DD-r²SCAN run on ordered Hf₀.₅Zr₀.₅O₂ (Pc, no. 7), defect pair of scandium at the hafnium position and an oxygen vacancy, O site, CN = 2 Hf + 1 Zr, ⟨d⟩ = 2.11 Å, M = 0 μB (q = +1) and 1 μB (q = 0) finished: transition level ε(+1/0) measured from the VBM = 4.42 eV, transition level ε(+1/0) measured down from the CBM = 1.92 eV